rhombohedral O6Pb2SnTi in R3, rhombohedral by r²SCAN -> high-frequency dielectric constant ε∞ (r2SCAN) 6.14
LiBe2GaSe4 in Pc by r²SCAN -> high-frequency dielectric constant ε∞ (r2SCAN) 5.64